Simulation summary

At the HSE06 level, a (110)-oriented surface of BeCdSe2 (space group #122) (film 4.0 angstroms in thickness) shows a computed Eg (direct) of 3.628 eV.
At the PBEsol level, a Fe_Pd center (site 1 of 7) in Pd13Au3 (space group #38) (sublattice concentration 1/26) (remark: doubtful) shows a net spin magnetic moment per cell of 8.164 Bohr magnetons.